DFT (r2SCAN) gives Mg/Zr co-substituted wurtzite-type AlN with cation fractions x_Mg = 12.5% and x_Zr = 12.5% and the dopants segregated into completely filled [0001] columns (fully relaxed Al36Mg6Zr6N48 supercell) (remark: the same calculation in r2SCAN+rVV10 missed its lab check) an optical permittivity perpendicular to c of 4.68 and an optical permittivity along c of 4.87.
DFT (LDA) gives wurtzite-structure AlN containing 16.7 at.% calcium and 16.7 at.% silicon relative to total cations ((0001) film, equibiaxial strain -2%, one SQS realization, cell contents Al32Ca8Si8N48) (remark: the same calculation in r2SCAN+rVV10 missed its lab check) an optical permittivity perpendicular to c of 4.80 and an optical permittivity along c of 4.98.
DFT (r2SCAN) gives wurtzite GaN alloyed with La at 8.33% of the cation sites ((0001) film, equibiaxial strain 0%, one SQS realization, cell contents Ga44La4N48) (remark: the same calculation in r2SCAN+rVV10 missed its lab check) an optical permittivity perpendicular to c of 5.81 and an optical permittivity along c of 5.94.
DFT (LDA) predicts that wurtzite AlN in which Be replaces 12.5% of the cations and 4.17% of the N sites are left vacant for charge compensation (fully relaxed Al42Be6N46 supercell, one special quasi-random structure) (remark: the same calculation in r2SCAN+rVV10 missed its lab check) has an optical permittivity perpendicular to c of 4.46 and an optical permittivity along c of 4.68.
DFT (LDA) predicts that wurtzite Al0.67Sc0.33N alloyed with Y at 16.7% of the cation sites ((0001) film, equibiaxial strain +1%, one SQS realization, cell contents Al24Sc16Y8N48) (remark: the same calculation in r2SCAN+rVV10 missed its lab check) has an optical permittivity perpendicular to c of 5.94 and an optical permittivity along c of 6.27.
DFT (LDA) predicts that wurtzite-phase Al0.75Sc0.25N in which 2.08% of the anions are replaced by carbon and 2.08% by oxygen (fully relaxed Al36Sc12CN46O supercell, one special quasi-random structure) (remark: the same calculation in r2SCAN+rVV10 missed its lab check) has an optical permittivity perpendicular to c of 5.17 and an optical permittivity along c of 5.54.
DFT (r2SCAN) predicts that wurtzite ZnO with Hf on 2.08% of the cation sites and compensating vacancies on 2.08% of the cation sites (stress-free, one quasi-random Zn46HfO48 cell) (remark: the same calculation in r2SCAN+rVV10 missed its lab check) has an optical permittivity perpendicular to c of 4.27 and an optical permittivity along c of 4.32.
DFT (LDA) gives wurtzite-structure AlN containing 16.7 at.% magnesium and 16.7 at.% zirconium relative to total cations ((0001) film, equibiaxial strain 0%, one SQS realization, cell contents Al32Mg8Zr8N48) (remark: the same calculation in r2SCAN+rVV10 missed its lab check) an optical permittivity perpendicular to c of 5.33 and an optical permittivity along c of 5.59.
DFT-PBEsol predicts that wurtzite-structure AlN containing 16.7 at.% calcium and 8.33 at.% tantalum relative to total cations (fully relaxed Al36Ca8Ta4N48 supercell, one special quasi-random structure) (remark: the same calculation in r2SCAN+rVV10 missed its lab check) has an optical permittivity perpendicular to c of 5.26 and an optical permittivity along c of 5.47.
DFT (LDA) predicts that wurtzite Ga0.75Sc0.25N alloyed with Y at 16.7% of the cation sites (fully relaxed Ga28Sc12Y8N48 supercell, one special quasi-random structure) (remark: the same calculation in r2SCAN+rVV10 missed its lab check) has an optical permittivity perpendicular to c of 6.42 and an optical permittivity along c of 6.57.
DFT (r2SCAN) gives wurtzite-structure GaN containing 8.33 at.% calcium and 4.17 at.% tantalum relative to total cations (fully relaxed Ga42Ca4Ta2N48 supercell, one special quasi-random structure) (remark: the same calculation in r2SCAN+rVV10 missed its lab check) an optical permittivity perpendicular to c of 5.58 and an optical permittivity along c of 5.74.
DFT (r2SCAN) gives wurtzite AlN alloyed with Gd at 33.3% of the cation sites ((0001) film, equibiaxial strain +3%, one SQS realization, cell contents Al32Gd16N48) (remark: the same calculation in r2SCAN+rVV10 missed its lab check) an optical permittivity perpendicular to c of 5.42 and an optical permittivity along c of 5.47.
DFT (r2SCAN) gives wurtzite GaN with Gd on 16.7% of the cation sites ((0001) film at +2% biaxial strain, one quasi-random Ga40Gd8N48 cell) (remark: the same calculation in r2SCAN+rVV10 missed its lab check) an optical permittivity perpendicular to c of 6.01 and an optical permittivity along c of 6.00.
DFT (r2SCAN) predicts that wurtzite-structure GaN containing 16.7 at.% magnesium and 16.7 at.% zirconium relative to total cations ((0001) film, equibiaxial strain +2%, one SQS realization, cell contents Ga32Mg8Zr8N48) (remark: the same calculation in r2SCAN+rVV10 missed its lab check) has an optical permittivity perpendicular to c of 5.83 and an optical permittivity along c of 5.94.
r²SCAN+rVV10 predicts that wurtzite Al0.67Sc0.33N with B on 8.33% of the cation sites ((0001) film at +1% biaxial strain, one quasi-random Al28Sc16B4N48 cell) (remark: this method missed its lab check) has an optical permittivity perpendicular to c of 5.13 and an optical permittivity along c of 5.39.
DFT-PBEsol predicts that wurtzite GaN with Y on 16.7% of the cation sites ((0001) film at -3% biaxial strain, one quasi-random Ga40Y8N48 cell) (remark: the same calculation in r2SCAN+rVV10 missed its lab check) has an optical permittivity perpendicular to c of 6.13 and an optical permittivity along c of 6.43.
DFT (r2SCAN) gives defective WZ GaN ([V_cation] = 4.17% of cation sites, [V_N] = 4.17% of N sites, mutually compensating) (fully relaxed Ga46N46 supercell) (remark: the same calculation in r2SCAN+rVV10 missed its lab check) an optical permittivity perpendicular to c of 5.54 and an optical permittivity along c of 5.57.
DFT (LDA) predicts that wurtzite GaN alloyed with La at 16.7% of the cation sites (fully relaxed Ga40La8N48 supercell, one special quasi-random structure) (remark: the same calculation in r2SCAN+rVV10 missed its lab check) has an optical permittivity perpendicular to c of 6.66 and an optical permittivity along c of 6.74.
DFT-PBEsol predicts that wurtzite-structure GaN containing 12.5 at.% magnesium and 12.5 at.% germanium relative to total cations (fully relaxed Ga36Mg6Ge6N48 supercell, one special quasi-random structure) (remark: the same calculation in r2SCAN+rVV10 missed its lab check) has an optical permittivity perpendicular to c of 5.84 and an optical permittivity along c of 6.06.
r²SCAN+rVV10 gives wurtzite-structure Al0.75Sc0.25N with 6.25% cation-site occupancy by hafnium and 2.08% charge-compensating metal-site vacancies ((0001) film, equibiaxial strain -2%, one SQS realization, cell contents Al32Sc12Hf3N48) (remark: this method missed its lab check) an optical permittivity perpendicular to c of 4.97 and an optical permittivity along c of 5.24.
DFT (LDA) gives wurtzite AlN alloyed with Gd at 8.33% of the cation sites ((0001) film, equibiaxial strain +1%, one SQS realization, cell contents Al44Gd4N48) (remark: the same calculation in r2SCAN+rVV10 missed its lab check) an optical permittivity perpendicular to c of 4.85 and an optical permittivity along c of 5.02.
DFT (LDA) gives wurtzite-structure GaN containing 25 at.% strontium and 25 at.% germanium relative to total cations (fully relaxed Ga24Sr12Ge12N48 supercell, one special quasi-random structure) (remark: the same calculation in r2SCAN+rVV10 missed its lab check; the gap is narrow, which makes responses unsure) an optical permittivity perpendicular to c of 6.51 and an optical permittivity along c of 6.55.
DFT (r2SCAN) gives wurtzite Al0.75Sc0.25N alloyed with B at 2.08% of the cation sites (fully relaxed Al35Sc12BN48 supercell, one special quasi-random structure) (remark: the same calculation in r2SCAN+rVV10 missed its lab check) an optical permittivity perpendicular to c of 4.81 and an optical permittivity along c of 5.02.
DFT (LDA) predicts that wurtzite GaN alloyed with Dy at 25% of the cation sites (fully relaxed Ga36Dy12N48 supercell, one special quasi-random structure) (remark: the same calculation in r2SCAN+rVV10 missed its lab check) has an optical permittivity perpendicular to c of 6.37 and an optical permittivity along c of 6.45.
DFT-PBEsol gives wurtzite AlN with Y on 8.33% of the cation sites, with the dopants filling adjacent basal planes in turn (stress-free, Al44Y4N48 cell) (remark: the same calculation in r2SCAN+rVV10 missed its lab check) an optical permittivity perpendicular to c of 4.93 and an optical permittivity along c of 5.02.
DFT (LDA) gives wurtzite-structure AlN containing 4.17 at.% zinc and 4.17 at.% silicon relative to total cations (fully relaxed Al44Zn2Si2N48 supercell, one special quasi-random structure) (remark: the same calculation in r2SCAN+rVV10 missed its lab check) an optical permittivity perpendicular to c of 4.52 and an optical permittivity along c of 4.74.
hybrid DFT (HSE06) gives wurtzite Al0.75Sc0.25N alloyed with In at 4.17% of the cation sites (fully relaxed Al34Sc12In2N48 supercell, one special quasi-random structure) (remark: the same calculation in r2SCAN+rVV10 missed its lab check) an optical permittivity perpendicular to c of 4.67 and an optical permittivity along c of 4.87.
DFT (LDA) predicts that wurtzite GaN alloyed with La at 16.7% of the cation sites ((0001) film, equibiaxial strain +1%, one SQS realization, cell contents Ga40La8N48) (remark: the same calculation in r2SCAN+rVV10 missed its lab check) has an optical permittivity perpendicular to c of 6.73 and an optical permittivity along c of 6.74.
DFT (LDA) predicts that w-Al0.67Sc0.33N:(Si,C) with Si substituting 8.33% of cations and C substituting 8.33% of anions (fully relaxed Al28Sc16Si4C4N44 supercell, one special quasi-random structure) (remark: the same calculation in r2SCAN+rVV10 missed its lab check) has an optical permittivity perpendicular to c of 5.68 and an optical permittivity along c of 6.07.
DFT (r2SCAN) predicts that w-AlN:(Ti,C) with Ti substituting 8.33% of cations and C substituting 8.33% of anions (fully relaxed Al44Ti4C4N44 supercell, one special quasi-random structure) (remark: the same calculation in r2SCAN+rVV10 missed its lab check) has an optical permittivity perpendicular to c of 4.68 and an optical permittivity along c of 5.01.
DFT-PBEsol gives wurtzite Al0.75Sc0.25N with Ga on 8.33% of the cation sites ((0001) film at -3% biaxial strain, one quasi-random Al32Sc12Ga4N48 cell) (remark: the same calculation in r2SCAN+rVV10 missed its lab check) an optical permittivity perpendicular to c of 5.28 and an optical permittivity along c of 5.52.
hybrid DFT (HSE06) gives wurtzite-structure AlN with 12.5% cation-site occupancy by silicon and 4.17% charge-compensating metal-site vacancies (fully relaxed Al40Si6N48 supercell, one special quasi-random structure) (remark: the same calculation in r2SCAN+rVV10 missed its lab check) an optical permittivity perpendicular to c of 4.13 and an optical permittivity along c of 4.30.